Relaxed structures from a DFT study of interstitial Ni at the P core of the perfect 60° dislocation in GaP (F-43m)

They can include metastable forms and reference structures, such as a clean host or a free molecule. Learned potentials proposed many of the starting structures, and made any amorphous part.

The defect in the dipole's cell (Ga288NiP288, charge +2), relaxed in r2SCAN:
577
Lattice="18.2202 -18.9769 -0.8794 21.7806 18.9769 0.4988 0 0 15.4207" pbc="T T T"
P 23.84 -0.407 -0.208
P 22.123 -3.558 0.024
Ga 17.623 -2.787 0.014
Ga 24.339 -2.747 0.023
Ga 22.287 -5.926 0.144
P 15.47 -3.617 0.123
P 19.849 -16.206 0.188
Ga 15.504 -15.43 0.241
Ga 22.126 -15.396 0.185
P 22.293 -13.028 0.22
Ga 17.866 -12.256 0.246
Ga 24.56 -12.258 0.241
P 24.619 -9.865 0.225
Ga 20.124 -9.087 0.214
P 20.071 -6.72 0.164
P 26.88 -6.632 0.205
Ga 15.649 -5.973 0.228
P 29.169 -3.283 0.185
P 15.655 -13.074 0.299
P 17.911 -9.894 0.255
Ga 13.547 -9.191 0.339
Ga 26.871 -9.051 0.269
P 13.505 -6.872 0.33
Ga 29.136 -5.744 0.265
P 11.331 -9.909 0.478
Ga 11.421 -3.135 0.452
Ga 31.628 -2.629 0.472
Ga 9.148 -6.073 0.589
P 38.901 -0.421 0.631
P 6.924 -6.749 0.68
P 9.204 -3.743 0.69
P 32.251 -0.308 0.701
Ga 34.563 0.423 0.661
Ga 4.993 -2.741 0.809
P 35.061 2.756 0.8
P 11.867 -0.874 0.928
Ga 33.117 6.754 0.918
P 5.53 -0.407 0.99
Ga 1.176 0.426 1.006
Ga 7.833 0.38 1
Ga 30.901 3.807 0.96
P 30.891 6.103 1.017
P 8.448 2.678 1.102
P 28.743 3.004 1.115
Ga 28.685 9.9 1.116
Ga 10.867 3.374 1.227
P 10.863 5.815 1.247
Ga 26.5 6.817 1.195
P 13.131 9.098 1.245
P 26.476 9.147 1.21
P 24.337 5.958 1.309
Ga 13.117 6.677 1.296
P 19.87 9.072 1.333
Ga 15.39 9.884 1.311
Ga 22.089 9.881 1.305
P 22.154 12.245 1.331
P 15.456 12.275 1.314
Ga 24.369 13.067 1.286
P 15.556 2.703 1.408
Ga 17.8 3.522 1.445
Ga 24.457 3.607 1.369
P 17.673 5.897 1.369
Ga 19.898 6.703 1.361
Ga 17.729 13.038 1.352
P 17.927 15.406 1.41
P 24.549 15.428 1.357
Ga 20.213 16.213 1.415
P 22.305 2.757 1.461
Ga 15.978 0.36 1.559
P 20.508 -0.42 1.698
P 27.153 -0.333 1.714
Ga 22.682 0.412 1.677
Ga 20.95 -2.766 1.922
P 13.848 -0.731 1.942
P 18.764 -3.577 1.963
P 25.574 -3.501 1.992
Ga 27.83 -2.646 2.041
Ga 29.067 0.871 1.964
Ga 18.781 -15.404 2.123
Ga 21.187 -12.237 2.149
P 21.243 -9.867 2.144
Ga 23.481 -9.077 2.143
P 23.449 -6.697 2.086
Ga 18.943 -5.939 2.088
Ga 25.685 -5.883 2.109
P 16.541 -16.238 2.157
P 18.951 -13.042 2.167
Ga 14.602 -12.266 2.242
P 27.992 -9.888 2.218
Ga 16.815 -9.111 2.189
P 16.755 -6.756 2.159
P 30.269 -6.602 2.222
Ga 14.466 -3.016 2.161
P 14.624 -9.93 2.273
Ga 12.434 -6.29 2.321
P 12.409 -4.018 2.318
Ga 10.213 -9.19 2.425
Ga 32.562 -5.877 2.357
P 32.72 -3.491 2.406
P 10.201 -6.882 2.484
Ga 35.069 -2.751 2.463
Ga 5.851 -5.974 2.627
Ga 8.136 -2.976 2.641
P 35.577 -0.416 2.578
Ga 37.865 0.398 2.566
P 5.938 -3.631 2.711
Ga 31.36 0.692 2.67
Ga 34.097 3.637 2.747
P 34.173 5.965 2.827
P 8.74 -0.688 2.899
P 2.237 -0.394 2.919
Ga 4.527 0.43 2.938
P 31.894 2.963 2.858
P 10.911 -0.916 3.018
P 5.002 2.77 2.991
Ga 7.335 3.511 3.033
Ga 29.795 6.824 2.967
P 29.764 9.132 3.023
Ga 27.643 3.759 3.064
P 7.456 5.899 3.059
P 27.601 6.07 3.105
Ga 9.735 6.667 3.143
P 14.303 5.905 3.245
Ga 23.224 6.738 3.239
P 16.523 9.088 3.246
P 23.187 9.093 3.224
Ga 12.009 9.942 3.153
Ga 25.382 9.911 3.153
P 25.423 12.254 3.197
P 12.174 2.662 3.262
P 25.562 2.808 3.302
Ga 14.423 3.525 3.329
P 21.03 5.921 3.293
Ga 16.546 6.708 3.285
Ga 18.765 9.873 3.261
P 18.834 12.243 3.276
Ga 21.076 13.045 3.268
P 21.279 15.408 3.329
Ga 23.526 16.244 3.304
P 18.978 2.745 3.399
Ga 21.174 3.56 3.371
P 17.136 -0.443 3.578
P 23.84 -0.407 3.642
Ga 19.333 0.392 3.577
Ga 25.973 0.485 3.594
Ga 12.743 0.403 3.727
P 22.122 -3.556 3.878
Ga 17.658 -2.776 3.884
Ga 24.338 -2.747 3.876
P 19.851 -16.206 4.041
Ga 22.129 -15.396 4.04
P 20.072 -6.72 4.021
Ga 22.288 -5.924 3.998
P 29.168 -3.283 4.04
Ga 15.501 -15.429 4.096
P 22.293 -13.027 4.075
Ga 17.864 -12.255 4.102
Ga 24.56 -12.255 4.099
P 17.91 -9.894 4.114
P 24.619 -9.863 4.081
Ga 20.122 -9.086 4.07
Ga 26.872 -9.05 4.125
P 26.88 -6.631 4.061
Ga 15.674 -6.035 4.124
Ga 29.135 -5.744 4.119
P 15.55 -3.692 4.08
Ga 11.244 -3.083 4.092
P 15.653 -13.074 4.158
Ga 13.549 -9.205 4.241
P 11.328 -9.909 4.333
P 13.517 -6.892 4.264
Ga 31.626 -2.629 4.326
Ga 9.122 -6.124 4.436
P 6.899 -6.773 4.534
P 9.113 -3.809 4.533
P 38.908 -0.421 4.48
Ga 34.558 0.424 4.515
P 32.247 -0.308 4.556
Ga 5.017 -2.739 4.675
P 35.058 2.756 4.656
P 5.62 -0.416 4.841
Ga 1.187 0.425 4.848
Ga 30.9 3.808 4.816
Ga 33.115 6.754 4.776
Ga 7.972 0.354 4.892
P 30.889 6.103 4.872
P 8.506 2.678 4.959
P 28.742 3.005 4.971
Ga 26.496 6.81 5.05
Ga 28.672 9.882 4.972
Ga 10.921 3.394 5.142
P 10.879 5.82 5.093
P 13.136 9.103 5.1
P 26.466 9.137 5.066
Ga 24.378 13.072 5.142
Ga 24.456 3.605 5.223
P 17.697 5.928 5.227
P 24.334 5.955 5.163
Ga 13.135 6.685 5.155
Ga 19.917 6.723 5.218
P 19.881 9.088 5.188
Ga 15.396 9.889 5.166
Ga 22.098 9.891 5.16
P 15.459 12.279 5.168
P 22.161 12.253 5.185
Ga 17.732 13.04 5.206
P 24.565 15.433 5.213
P 15.629 2.749 5.292
P 22.304 2.759 5.314
Ga 17.848 3.561 5.312
P 17.929 15.408 5.263
Ga 20.217 16.214 5.266
P 20.509 -0.418 5.546
Ga 16.047 0.403 5.498
Ga 22.683 0.414 5.526
P 13.894 -0.487 5.6
P 27.151 -0.332 5.569
P 18.782 -3.573 5.831
P 25.573 -3.497 5.847
Ga 20.963 -2.761 5.785
Ga 29.066 0.873 5.822
P 23.449 -6.693 5.94
Ga 18.954 -5.937 5.947
Ga 14.371 -2.831 5.918
Ga 27.83 -2.644 5.896
P 16.539 -16.239 6.01
Ga 18.778 -15.403 5.973
P 18.95 -13.041 6.022
Ga 21.184 -12.234 6.001
P 21.242 -9.864 5.998
Ga 23.479 -9.073 5.997
P 16.776 -6.777 6.045
Ga 25.684 -5.878 5.963
Ga 14.605 -12.279 6.109
P 27.996 -9.892 6.07
Ga 16.825 -9.126 6.061
P 30.27 -6.601 6.076
Ga 12.383 -6.049 6.147
P 12.263 -3.709 6.095
P 14.636 -9.948 6.152
Ga 32.563 -5.876 6.211
Ga 10.23 -9.163 6.279
P 10.209 -6.849 6.338
P 32.72 -3.49 6.26
Ga 35.07 -2.751 6.316
P 35.574 -0.416 6.429
Ga 37.86 0.398 6.411
Ga 5.854 -5.967 6.487
Ga 8.165 -2.958 6.522
Ga 31.36 0.692 6.527
P 5.957 -3.622 6.58
Ga 34.096 3.636 6.603
P 31.893 2.963 6.714
P 34.173 5.963 6.683
P 8.817 -0.694 6.841
P 2.246 -0.395 6.757
Ga 4.545 0.423 6.766
P 5.015 2.765 6.836
Ga 29.801 6.835 6.823
Ga 7.354 3.504 6.885
Ga 27.644 3.764 6.92
P 7.462 5.895 6.91
P 29.776 9.147 6.878
P 27.605 6.076 6.961
Ga 9.742 6.659 6.999
Ga 12.01 9.944 7.007
Ga 25.383 9.915 7.009
P 12.179 2.651 7.112
P 14.307 5.91 7.105
Ga 16.55 6.715 7.142
Ga 23.231 6.744 7.096
P 16.525 9.093 7.102
P 23.19 9.098 7.081
Ga 18.768 9.877 7.116
P 18.835 12.246 7.13
P 25.425 12.258 7.054
Ga 21.077 13.046 7.121
P 25.563 2.811 7.157
Ga 14.425 3.527 7.185
Ga 21.19 3.572 7.232
P 21.039 5.931 7.15
P 21.28 15.408 7.18
Ga 23.526 16.244 7.153
P 19.002 2.76 7.263
Ga 12.659 0.311 7.387
Ga 19.384 0.408 7.449
Ga 25.971 0.487 7.45
P 17.212 -0.418 7.456
P 23.836 -0.404 7.499
P 22.129 -3.554 7.74
Ga 17.637 -2.762 7.728
Ga 24.342 -2.743 7.735
P 15.486 -3.606 7.85
P 19.849 -16.208 7.886
Ga 22.127 -15.394 7.88
P 22.292 -13.025 7.923
Ga 24.558 -12.254 7.946
P 24.62 -9.861 7.931
Ga 20.127 -9.086 7.928
P 20.078 -6.719 7.881
P 26.88 -6.626 7.912
Ga 15.65 -5.964 7.95
Ga 22.292 -5.923 7.857
P 29.169 -3.281 7.895
Ga 15.504 -15.436 7.955
P 15.658 -13.082 8.021
Ga 17.868 -12.262 7.963
P 17.919 -9.902 7.981
Ga 26.87 -9.042 7.972
Ga 29.137 -5.742 7.974
P 10.692 -0.694 8.003
Ga 13.532 -9.138 8.067
P 13.482 -6.802 8.062
Ga 11.211 -2.959 8.064
P 11.331 -9.896 8.187
Ga 31.628 -2.628 8.182
Ga 9.11 -6.139 8.294
P 38.897 -0.423 8.323
P 6.89 -6.784 8.392
P 9.115 -3.844 8.404
P 32.25 -0.308 8.412
Ga 34.563 0.423 8.371
Ga 4.989 -2.743 8.529
P 35.059 2.756 8.512
Ga 33.119 6.764 8.629
P 5.53 -0.419 8.714
Ga 7.861 0.347 8.72
Ga 1.169 0.425 8.678
Ga 30.901 3.813 8.671
P 30.893 6.109 8.728
P 8.486 2.662 8.818
P 28.743 3.008 8.827
Ga 28.67 9.876 8.827
P 10.875 5.807 8.947
Ga 26.497 6.808 8.906
P 26.464 9.134 8.922
Ga 10.909 3.362 8.985
P 24.335 5.955 9.021
Ga 13.126 6.687 9.008
P 13.134 9.105 8.954
P 19.879 9.088 9.044
Ga 15.394 9.89 9.022
Ga 22.096 9.89 9.016
P 15.458 12.279 9.024
P 22.156 12.251 9.041
Ga 24.37 13.067 8.997
P 15.627 2.747 9.146
Ga 24.459 3.606 9.082
P 17.696 5.929 9.083
Ga 19.916 6.723 9.074
Ga 17.732 13.04 9.061
P 17.928 15.407 9.117
P 24.547 15.426 9.069
Ga 20.215 16.211 9.117
P 22.308 2.76 9.175
Ga 17.844 3.562 9.167
P 13.904 -0.491 9.34
Ga 16.053 0.395 9.341
P 20.519 -0.412 9.421
P 27.152 -0.33 9.423
Ga 22.691 0.415 9.393
Ga 20.953 -2.759 9.636
P 18.766 -3.567 9.676
P 25.576 -3.498 9.704
Ga 29.068 0.875 9.675
Ga 18.784 -15.411 9.828
P 23.453 -6.695 9.797
Ga 18.944 -5.929 9.798
Ga 25.687 -5.88 9.82
Ga 14.383 -2.807 9.763
Ga 27.832 -2.643 9.753
P 16.546 -16.247 9.865
P 18.957 -13.049 9.879
Ga 21.19 -12.239 9.856
P 21.248 -9.869 9.854
P 27.99 -9.878 9.915
Ga 16.815 -9.099 9.904
Ga 23.484 -9.075 9.852
P 16.755 -6.742 9.875
P 30.27 -6.599 9.931
Ga 14.6 -12.254 9.951
P 14.621 -9.912 9.98
Ga 12.39 -6.071 10.009
P 12.295 -3.746 9.965
Ga 10.23 -9.168 10.138
Ga 32.563 -5.876 10.067
P 32.721 -3.491 10.115
P 10.21 -6.858 10.193
Ga 35.071 -2.752 10.172
Ga 5.846 -5.974 10.341
P 35.581 -0.418 10.285
Ga 37.87 0.392 10.269
P 5.933 -3.63 10.434
Ga 8.138 -2.979 10.36
Ga 31.362 0.694 10.381
Ga 34.098 3.642 10.458
P 34.173 5.971 10.538
P 2.173 -0.394 10.607
Ga 4.428 0.443 10.593
P 31.895 2.967 10.569
P 8.686 -0.684 10.715
P 4.986 2.769 10.683
Ga 7.328 3.509 10.725
Ga 29.802 6.834 10.679
P 29.775 9.145 10.733
Ga 27.646 3.764 10.777
P 7.451 5.901 10.757
P 27.606 6.075 10.817
Ga 9.726 6.683 10.829
P 23.186 9.095 10.937
Ga 12.008 9.947 10.861
Ga 25.38 9.911 10.865
P 25.418 12.254 10.91
P 12.169 2.658 10.966
P 25.566 2.81 11.015
Ga 14.415 3.538 11.03
P 14.3 5.917 10.957
P 21.034 5.928 11.007
Ga 16.545 6.714 10.997
Ga 23.227 6.741 10.952
P 16.522 9.092 10.958
Ga 18.764 9.875 10.972
P 18.831 12.244 10.987
Ga 21.072 13.043 10.978
P 21.269 15.405 11.038
Ga 23.512 16.238 11.01
P 18.992 2.758 11.121
Ga 21.182 3.568 11.089
Ga 12.801 0.349 11.192
P 17.176 -0.419 11.324
Ga 19.357 0.407 11.313
Ga 25.976 0.487 11.308
P 23.843 -0.406 11.359
P 10.736 -0.738 11.539
P 22.123 -3.556 11.591
Ga 17.632 -2.759 11.581
Ga 24.339 -2.746 11.59
P 19.848 -16.21 11.75
Ga 22.123 -15.397 11.741
P 20.074 -6.719 11.729
Ga 22.289 -5.924 11.709
P 15.485 -3.597 11.704
Ga 15.507 -15.433 11.802
P 22.294 -13.028 11.783
Ga 17.868 -12.256 11.811
Ga 24.561 -12.255 11.802
P 17.913 -9.893 11.821
P 24.621 -9.863 11.789
Ga 20.126 -9.086 11.778
Ga 26.873 -9.05 11.832
P 26.881 -6.631 11.771
Ga 15.648 -5.953 11.802
Ga 29.137 -5.743 11.83
P 29.17 -3.281 11.751
P 15.658 -13.076 11.859
Ga 13.536 -9.147 11.922
P 13.491 -6.816 11.92
Ga 11.211 -3.037 11.908
P 11.331 -9.895 12.047
Ga 31.629 -2.628 12.037
Ga 9.113 -6.15 12.148
P 6.89 -6.784 12.246
P 9.101 -3.849 12.245
P 38.895 -0.425 12.193
Ga 34.567 0.423 12.225
P 32.253 -0.308 12.266
Ga 4.978 -2.755 12.386
P 35.062 2.756 12.364
P 5.392 -0.409 12.524
Ga 30.903 3.813 12.528
Ga 33.119 6.765 12.487
Ga 7.637 0.347 12.563
Ga 1.166 0.425 12.559
P 30.894 6.11 12.585
P 8.433 2.646 12.651
P 28.745 3.008 12.683
Ga 28.669 9.875 12.682
Ga 10.878 3.44 12.815
P 10.848 5.852 12.774
Ga 26.495 6.807 12.761
P 13.131 9.104 12.81
P 26.463 9.133 12.777
Ga 24.456 3.604 12.937
P 17.685 5.919 12.938
P 24.333 5.953 12.876
Ga 13.116 6.685 12.861
Ga 19.907 6.716 12.93
P 19.874 9.081 12.9
Ga 15.39 9.886 12.878
Ga 22.091 9.885 12.872
P 22.151 12.247 12.898
P 15.456 12.276 12.88
Ga 17.729 13.037 12.918
Ga 24.365 13.064 12.854
P 24.537 15.421 12.928
P 15.597 2.744 12.993
P 22.305 2.757 13.03
Ga 17.822 3.551 13.022
P 17.925 15.405 12.975
Ga 20.21 16.21 12.978
Ga 15.954 0.386 13.187
Ga 22.686 0.412 13.247
P 13.761 -0.444 13.312
P 20.514 -0.418 13.271
P 27.154 -0.331 13.281
P 18.764 -3.574 13.527
Ga 20.95 -2.764 13.491
Ga 29.07 0.875 13.532
Ga 18.945 -5.935 13.649
P 25.574 -3.5 13.559
Ga 14.368 -2.747 13.594
Ga 27.831 -2.645 13.608
P 16.541 -16.239 13.72
Ga 18.782 -15.407 13.687
P 18.953 -13.044 13.732
Ga 21.188 -12.238 13.712
P 21.244 -9.868 13.709
Ga 23.482 -9.077 13.708
P 16.757 -6.749 13.72
P 23.45 -6.696 13.651
Ga 25.685 -5.882 13.675
Ga 14.606 -12.273 13.799
P 14.633 -9.939 13.821
P 27.992 -9.891 13.781
Ga 16.818 -9.106 13.753
P 30.269 -6.602 13.788
P 12.311 -3.753 13.819
Ga 10.687 -0.107 13.799
Ga 12.39 -6.086 13.858
Ga 32.561 -5.877 13.923
Ga 10.229 -9.164 13.998
P 32.72 -3.491 13.971
Ga 35.07 -2.751 14.029
P 10.209 -6.85 14.056
P 35.579 -0.416 14.144
Ga 37.866 0.397 14.131
Ga 5.853 -5.968 14.197
Ga 8.177 -2.963 14.207
Ga 31.364 0.692 14.235
P 5.963 -3.623 14.287
Ga 34.1 3.636 14.311
P 31.897 2.964 14.423
P 34.176 5.964 14.391
P 8.555 -0.643 14.458
P 2.195 -0.396 14.486
Ga 4.464 0.439 14.501
P 4.988 2.769 14.549
Ga 29.801 6.836 14.535
Ga 7.325 3.509 14.574
Ga 27.645 3.765 14.632
P 7.453 5.897 14.618
P 29.777 9.147 14.589
P 12.023 2.637 14.748
P 27.606 6.076 14.672
Ga 9.733 6.662 14.705
Ga 12.008 9.943 14.719
Ga 25.381 9.913 14.72
P 14.271 5.876 14.812
Ga 23.224 6.739 14.807
P 16.512 9.074 14.813
P 23.187 9.094 14.791
Ga 18.756 9.864 14.828
P 18.827 12.236 14.843
P 25.424 12.257 14.765
Ga 21.068 13.038 14.835
Ni 12.525 0.507 14.854
P 25.565 2.81 14.869
Ga 14.318 3.469 14.853
Ga 21.175 3.562 14.942
P 21.031 5.922 14.86
Ga 16.521 6.688 14.85
P 21.266 15.402 14.896
Ga 23.507 16.238 14.871
P 18.982 2.746 14.97
P 17.163 -0.448 15.133
Ga 19.347 0.396 15.157
Ga 25.973 0.486 15.162
